{"compound": "CaSbO2At", "space_group": "Cmcm, #63", "method": "r²SCAN shifted to the HSE06 gap", "photon energy at which the direct absorption coefficient reaches 1 μm⁻¹ [eV]": 3.60, "calculated absorption onset energy minus bandgap [eV]": 0.55, "photon energy at which the direct absorption coefficient reaches 10 μm⁻¹ [eV]": 3.75, "linear absorption coefficient (direct transitions, 589 nm) [per μm]": 0.00, "theoretical maximum power conversion efficiency of a 0.5 μm thick solar cell from direct absorption [%]": 0.7}
{"compound": "USrLi2F8", "space_group": "I-4, #82", "method": "r²SCAN+U shifted to the HSE06 gap", "photon energy at which the direct absorption coefficient reaches 1 μm⁻¹ [eV]": 4.79, "calculated absorption onset energy minus bandgap [eV]": 1.34, "photon energy at which the direct absorption coefficient reaches 10 μm⁻¹ [eV]": 7.09, "linear absorption coefficient (direct transitions, 589 nm) [per μm]": 0.00, "theoretical maximum power conversion efficiency of a 0.5 μm thick solar cell from direct absorption [%]": 0.1}
{"compound": "Rb3BiP2O8", "space_group": "P-3m1, #164", "method": "r²SCAN shifted to the HSE06 gap", "photon energy at which the direct absorption coefficient reaches 1 μm⁻¹ [eV]": 5.97, "calculated absorption onset energy minus bandgap [eV]": 0.75, "photon energy at which the direct absorption coefficient reaches 10 μm⁻¹ [eV]": 6.04, "linear absorption coefficient (direct transitions, 589 nm) [per μm]": 0.00, "theoretical maximum power conversion efficiency of a 0.5 μm thick solar cell from direct absorption [%]": 0.0}
{"compound": "PaCa2Na3S6", "space_group": "C2/m, #12", "method": "r²SCAN shifted to the HSE06 gap", "photon energy at which the direct absorption coefficient reaches 1 μm⁻¹ [eV]": 3.53, "calculated absorption onset energy minus bandgap [eV]": 0.07, "photon energy at which the direct absorption coefficient reaches 10 μm⁻¹ [eV]": 3.83, "linear absorption coefficient (direct transitions, 589 nm) [per μm]": 0.00, "theoretical maximum power conversion efficiency of a 0.5 μm thick solar cell from direct absorption [%]": 0.9}